## rock-salt YN (Fm-3m)
GW (G0W0 from HSE06) results
calculated band gap: 1.15 eV
expt.: band gap = 1.5 eV

## orthorhombic MgZr3N (Pmmm)
HSE06 results
calculated band gap: 0.00 eV

## monoclinic CSi5 (P2/m)
HSE06 results
calculated band gap: 0.00 eV

## rhombohedral AuIrS2 (R-3m)
HSE06 results
calculated band gap: 2.08 eV

## SrYAgSSe2 (Cmcm), on the lattice of BaYAgSSe2
HSE06 results
calculated band gap: 2.47 eV

## VNbWC3 (I4mm)
HSE06 results
calculated band gap: 0.00 eV

## monoclinic Mg2SnTe2Se2 (P2), at p = 6 GPa
B1WC results
calculated band gap: 0.67 eV

## orthorhombic Ga2AlP2N (Imm2)
HSE06 results
calculated band gap: 1.29 eV